DFT results

SrMg5P4 [P-3m1], (11-20) surface, 6.3 Å film / hybrid DFT (HSE06) / calculated band gap: 1.59 eV
monoclinic CuMgP2O7 [#15] / B1WC / calculated band gap: 2.72 eV
trigonal K2Pb2AsSb [#156] / DFT-LDA / calculated band gap: 0.27 eV
tetragonal AuCuIn4 [#123] / hybrid DFT (HSE06) / calculated band gap: 0.00 eV